r2SCAN+rVV10 run on hydroxylated α-cristobalite SiO2(101) (single silanols, 4.9 OH/nm²), band of the O-H stretch of weakly hydrogen-bonded OH bonded to Si (2 modes per cell) at the reacting site before the step O-H* + Mo(NtBu)2(NMe2)2 → O-Mo(NtBu)2(NMe2)* + HNMe2, 1.6 nm² surface cell (remark: such values missed their lab check in r2SCAN+rVV10; rough for a hydrogen-bonded group) finished: anharmonicity-corrected wavenumber (Morse model) = 3499 cm^-1
r2SCAN + Landauer transport run on H-intercalated hcp Ru(0001) / hcp Ru(0001) junction at 12.3 H atoms per nm², bottom layer named first, in-plane close-packed directions parallel (remark: this method missed its lab check on sharp joins of pure metals; an idealized interface) finished: Sharvin-corrected specific resistance = 0.112 fΩ m², ⟨R⟩, average electron reflection probability = 16.0 %, Landauer conductance per unit area = 1.426 ×10¹⁵ S/m²
PBE0-D3(BJ) on r2SCAN+rVV10 geometries run on OSG (SiCOH) with one methyl group per Si atom (modeled as Si22C22O33H66), reaction Si-O + H2O → Si-OH + H-O of one molecule with one Si-O bond, single typical site: bond length 1.63 Å, Si under attack with 3 O and 1 C neighbors, departing O with 2 Si neighbors and a bond angle of 148° (remark: not checked against measurements; the glass is a bond-switching model) finished: energy of the molecular precursor state relative to the gas-phase molecule plus the empty glass = -0.22 eV
CCSD(T)//ωB97X-D3(BJ) run on the gas-phase dissociative ionization e⁻ + SOF4 → SF4 + O⁺ + 2 e⁻ (remark: not checked against measurements) finished: 0 K thermochemical limit for the reaction = 17.19 eV